Computed values

crystal & space group & case & theory & remark & result \\
\hline
CoTeBr & Pmmn & neutral Te-on-Co antisite, 24-atom cell & HSE06 & - & near-Fermi-level density of states (DOS, window half-width ≈ 0.4 eV) 0.211 states/eV per atom; spin polarization P close to the Fermi level -17.19 %; total magnetic moment per cell 1.986 μB; largest local spin magnetic moment μ_spin 0.941 μB \\
(100) intermetallic Pd7In surface & #139 & d_slab = 3.9 Å & r2SCAN & - & surface energy per unit area 1.64 J m-2 \\
selenium & #63 & - & HSE06 & - & near-Fermi-level density of states (DOS, window half-width ≈ 0.2 eV) 0.191 states/eV per atom \\
HfTiSi & Pnma & neutral Ti interstitial, 24-atom cell, from the pure elements & TM & doubtful: it includes the strain energy of another functional's geometry & ΔEf 4.54 eV \\
hexagonal ditantalum nitride & #162 & point defect Ge_Ta, 5.56% Ge substitution & SOGGA & - & near-Fermi-level density of states (DOS, window half-width ≈ 0.4 eV) 0.349 states/eV per atom \\
rubidium thallium iodide (RbTl3I4) & #65 & point defect H_i^×, 32-atom supercell & DSH & doubtful & computed width of the largest electronic gap close to EF 2.038 eV \\
magnesium rhodium boride (MgRh3B) & #5 & point defect Cd_Mg, 1 in every 6 substituted & HSE06 & - & substitution energy 1.03 eV \\
Mg2Pt5As2 & P4/mmm & - & HSE06 & - & near-Fermi-level density of states (DOS, window half-width ≈ 0.4 eV) 0.230 states/eV per atom \\
iridium aluminum silicide (IrAl6Si2) & #189 & (10-10) facet, d_slab = 11.5 Å & PET-OMat-S (machine-learned potential) & - & surface energy per unit area 0.76 J m-2 \\
Pd5Ag4 & I4/mmm & (100) surface, 16.8 Å film & LDA & doubtful: it includes the strain energy of another functional's geometry & surface energy per unit area 2.05 J m-2 \\
sodium lithium gold bromide (NaLi3Au4Br8) & #166 & - & vdW-DF2 & doubtful: it includes the strain energy of another functional's geometry & ΔH_mix relative to LiAuBr2 (R-3m) and NaAuBr2 (R-3m) 2.938 meV atom⁻¹ \\
(110) SrGeV2O8 surface & #12 & d_slab = 9.2 Å & SCAN+rVV10 & doubtful: it includes the strain energy of another functional's geometry & surface energy per unit area 1.02 J m-2 \\